{"formula": "rhombohedral CuInS₂", "sg": "R3m", "case": "neutral missing S atom (VS) (next to 1 Cu and 3 In), 28-atom cell, from the pure elements", "xc": "r²SCAN+rVV10", "defect formation enthalpy ΔHf [eV]": 2.37}
{"formula": "tetragonal Sc₄ZrCu₅", "sg": "P4/mmm", "case": "(101) surface plane, 12.6 Å film", "xc": "HSE06", "remark": "doubtful: it includes the strain energy of another functional's geometry", "surface energy per unit area [J m⁻²]": 1.68}
{"formula": "cubic Rh₄InSe₈", "sg": "F4̄3m", "xc": "r²SCAN+D3(BJ)-ATM", "near-Fermi-level density of states (DOS, window half-width ≈ 0.4 eV) [states/eV per atom]": 0.535}
{"formula": "monoclinic CuNb₂Se₆", "sg": "C2/m", "case": "atomically thin sheet, 1 layer", "xc": "r²SCAN+D3(BJ)", "formation energy from the elements [eV per atom]": -0.60}
{"formula": "delafossite ScCuO2", "sg": "R-3m", "case": "La substituting for Sc, 1 in 13", "xc": "PBEsol", "substitution energy [eV]": 1.31}
{"formula": "triclinic Zn₈SSe₇", "sg": "P1", "case": "neutral Se self-interstitial (Seᵢ), 32-atom cell, from the pure elements", "xc": "HSE06", "remark": "doubtful: it includes the strain energy of another functional's geometry", "defect formation enthalpy ΔHf [eV]": 2.53}
{"formula": "trigonal Ti₂C", "sg": "P3̄m1", "case": "neutral C self-interstitial (Cᵢ), 27-atom cell, Ti-rich", "xc": "PBEsol", "defect formation enthalpy ΔHf [eV]": 0.10}
{"formula": "trigonal PtCu₄Ga", "sg": "P3̄m1", "case": "(101̄0) surface plane, 10.8 Å film", "xc": "SG4", "remark": "doubtful: it includes the strain energy of another functional's geometry", "surface energy per unit area [J m⁻²]": 1.54}